formula & space group & system & method & result \\
\hline
tetragonal Pt$_2$Ti$_9$C$_8$ & I4/mmm & - & DFT-r2SCAN & calculated band gap 0.0 eV \\
Sn2Ge2Te2SeS & Pmc21 & (011) surface & r²SCAN+rVV10 & surface energy 0.4 J/m2 \\
rhombohedral Al$_5$Co$_3$O$_{12}$ & R3 & potassium interstitial & r²SCAN, against HSE06's band edges & defect's donor level, below the conduction-band bottom 1.24 eV; defect's deepest level, from the nearer band edge 1.24 eV \\
trigonal Zn$_4$Cu$_2$Pt$_{12}$Ir$_9$ & P$\bar{3}$1m & - & DFT (LDA) & shear modulus 117 GPa; Young's modulus 309 GPa \\